PBEsol run on CdYAl4 intermetallic (Immm) finished: enthalpy of formation = -0.21 eV per atom
BEEF-vdW run on Pd6GeSi2 (P-6) finished: enthalpy of formation = -0.60 eV per atom
LDA run on ordered ZrS0.5Se1.5 (C2/m) (remark: doubtful: it includes the strain energy of another functional's geometry) finished: enthalpy of formation = -1.47 eV per atom
mBEEF run on MgTi3N (magnesium titanium nitride) (Pm-3m) finished: enthalpy of formation = -0.74 eV per atom